DFT results

With BEEF-vdW on rev-vdW-DF2 geometries, we obtain for an ordered monolayer of the phosphonic acid C8H19O3P (R-PO(OH)2 → RPO3* + H2, R = octyl) on clean Cu(100) (5.26 molecules/nm², 2 per cell) (remark: not checked against measurements) a ΔE$_{rxn}$ per molecule (vs uncoated surface + gas, negative if favourable) of -0.10 eV and a bare-surface work function Φ$_{0}$ of 4.74 eV. With optB88-vdW on rev-vdW-DF2 geometries, we obtain for an ordered monolayer of the thiol C6HF5S (R-SH → RS* + H*, R = pentafluorophenyl, H* on a surface anion) on Al$_{2}$O$_{3}$(0001) (α phase, clean surface) (3.41 molecules/nm², 2 per cell) (remark: not checked against measurements) a ΔE$_{rxn}$ per molecule (vs uncoated surface + gas, negative if favourable) of -2.12 eV.